crystal, system, theory, remark, "ordinary component of the high-frequency dielectric tensor, E ⊥ c", optical dielectric constant along the c-axis
wurtzite GaN with As on 4.17% of the anion sites, "stress-free, Ga48N46As2 cell", DFT-HSE06, the same calculation in r2SCAN+rVV10 missed its lab check, 5.36, 5.60
wurtzite AlN with Be on 4.17% of the cation sites and Ti on 4.17% of the cation sites, "stress-free, one quasi-random Al44Be2Ti2N48 cell", DFT (LDA), the same calculation in r2SCAN+rVV10 missed its lab check, 4.66, 4.95
Cd-doped wurtzite ZnO with Cd on 8.33% of cation sites, "(0001) thin film under -2% biaxial strain, one quasirandom Zn44Cd4O48 supercell", r2SCAN+rVV10, this method missed its lab check, 4.57, 4.74